Simulation summary

According to GGA-PBEsol, orthorhombic Ce$_4$CuPt$_3$In$_2$ (Amm2, No. 38) has a volume of 22.0 Å³/atom.
At the r²SCAN level, a Mo-on-Ga substitution (Mo$_\text{Ga}$) in tetragonal digallium pentatelluride (I4/m, No. 87) (1 out of 8) shows a substitution energy of 2.61 eV.
According to LDA, a neutral vacant S site (Va$_\text{S}$) in spinel nickel cobalt sulphide (28-site supercell) has a density of states within about 0.4 eV of the Fermi level of 0.679 states/eV per atom.
According to rev-vdW-DF2, monoclinic SbS (Cm, No. 8) (remark: doubtful) has a density of states within about 0.4 eV of the Fermi level of 0.149 states/eV per atom.